{"formula": "YCu2BS4", "sg": "I-42m", "xc": "HSE06", "calculated VBM–CBM gap [eV]": 0.96}
{"formula": "Heusler Co2MnSb", "sg": "No. 225", "xc": "PBE", "volume [A^3/atom]": 13.6}
{"formula": "orthorhombic ordered Ba0.5Sr0.5Cu2O4", "sg": "No. 65", "xc": "r2SCAN", "net magnetic moment μ [Bohr magnetons per atom]": 0.00}
{"formula": "rhombohedral lithium chromium vanadium telluride (LiCrVTe3)", "sg": "No. 148", "xc": "r²SCAN+rVV10", "ΔEf [eV atom⁻¹]": -0.68}